crystal & space group & functional & result \\
\hline
Hf₅Zn₄Al & P4/mmm, No. 123 & DFT (r2SCAN) & avg. Bader vol. (Hf) 17.0 Å3; avg. Bader vol. (Zn) 18.4 Å3; avg. Bader vol. (Al) 19.7 Å3 \\
C₁₁H₁₆N₂O₅S & P1̄, No. 2 & r2SCAN+rVV10 shifted to the HSE06 gap & static refractive index n(0) 1.75; ion-clamped dielectric constant 3.05; refractive index at 589 nm 1.80; Δn (long-wavelength limit) 0.300; birefringence at 589 nm 0.357; Abbe's number 16 \\
Ag₂Au₆Sn & C2/m, No. 12 & DFT (r2SCAN) & absorptive part of the interband relative permittivity at 3 eV 7.7; absorptive part of the interband relative permittivity at 5 eV 4.7 \\
Co₂PdPt₄Cu & P4mm, No. 99 & DFT (r2SCAN) & computed band gap 0.0 eV \\
Ti₅Ge₂Sb₂ & Cmce, No. 64 & DFT (r2SCAN) & principal EFG component Vzz at the Ge site 6.18 ×10²¹ V/m²; asymmetry parameter of the electric field gradient at Ge 0.11; size of the Ge NMR quadrupolar coupling CQ 29.3 MHz; frequency of the uppermost Ge NQR line 4.88 MHz; principal EFG component Vzz at the Sb site 8.66 ×10²¹ V/m²; asymmetry parameter of the electric field gradient at Sb 0.69 \\
Ni₂PdCu & P4/mmm, No. 123 & DFT (r2SCAN) & B0 188 GPa \\
RhPt & C2/m, No. 12 & DFT (r2SCAN) & abs. cross section per particle volume (small sphere in water, 400–700 nm) 7.7 μm²/μm³; abs. cross section per particle volume (small sphere in water, 700–1350 nm) 1.5 μm²/μm³ \\
La4TeS3 & P63/mmc & r2SCAN+rVV10 & absorptive part of the interband relative permittivity at 0.5 eV 80; absorptive part of the interband relative permittivity at 0.75 eV 33; absorptive part of the interband relative permittivity at 1 eV 31; absorptive part of the interband relative permittivity at 1.25 eV 14; absorptive part of the interband relative permittivity at 1.5 eV 4.8; absorptive part of the interband relative permittivity at 2 eV 2.1 \\
K2IrH2F8 & P21/c & DFT (r2SCAN) & electron effective mass along [100] 25 m0 \\
Ca₂SiO₃(OH)₂ & Pbca, No. 61 & DFT (r2SCAN) & formation energy from the elements -2.7 eV/atom \\
Cs₃Mo₂Cl₉ & P6₃/mmc, No. 194 & r2SCAN+U+rVV10 & CBM effective mass 4.60 m0 \\
Bi₂CoAlO₆ & R3, No. 146 & r2SCAN+U & minimum Al–O interatomic distance 1.88 angstrom; minimum Co–O interatomic distance 1.92 angstrom; minimum Bi–O interatomic distance 2.31 angstrom \\
LaMnSbO₆ & P312, No. 149 & r2SCAN+U shifted to the HSE06 gap & refractive index perpendicular to the c axis at 589 nm 2.14; index of refraction along c at a wavelength of 589 nm 2.06 \\
Cu7Se2S2 & Cmmm & DFT (r2SCAN) & reflectance at a wavelength of 450 nm 30 %; reflectance at a wavelength of 550 nm 30 %; reflectance at a wavelength of 633 nm 27 %; reflectance at a wavelength of 650 nm 26 % \\
KAg₂NpBr₈ & P1̄, No. 2 & r2SCAN+rVV10 & energy above hull (E_hull) 42 meV atom⁻¹; cohesive energy (E_coh) 3.14 eV/atom; ρ_calc 4.91 g/cm3; formation energy with SOC -1.136 eV/atom \\
AgZn₆Ga₈ & R3̄, No. 148 & DFT (r2SCAN) & abs. cross section per particle volume (small sphere in water, 400–700 nm) 5.3 μm²/μm³; abs. cross section per particle volume (small sphere in water, 700–1350 nm) 1.8 μm²/μm³ \\
Na₅Li₄Ti₅O₁₄ & P1, No. 1 & r2SCAN+U & mean atomic volume 10 Å³ per atom \\
Heusler Li₂CaSn & - & DFT (r2SCAN) & mean atomic volume 21 Å³ per atom \\
TlGaUBr₆ & P3̄1c, No. 163 & r2SCAN+U & mh* (ab plane) 0.95 m0; c-axis hole mass mh,c 1.4 m0 \\
TiTaN & P4/mmm, No. 123 & DFT (r2SCAN) & avg. Im ε_inter for λ from 800 to 2500 nm 34 \\
TiMoAs₄ & Cm, No. 8 & DFT (r2SCAN) & number of electrons in occupied 4p states per As atom 3.4; As 4p-band center vs. EF (occupied states) -3.59 eV \\
Nb₂Co₂InSb & I4̄2d, No. 122 & DFT (r2SCAN) & computed direct band gap with SOC 0.76 eV \\
Tl₂Ba(CO₃)₂ & R3̄m, No. 166 & hybrid DFT (HSE06) & computed band gap 4.6 eV \\
fluckite (CaMn(HAsO₄)₂·2H₂O) & - & r2SCAN+U+rVV10 & effective mass mn* for electrons 8° away from [11̄0] 0.48 m0; effective mass mn* for electrons 13° away from [111̄] 0.49 m0; effective mass mn* for electrons 18° away from [101] 0.53 m0 \\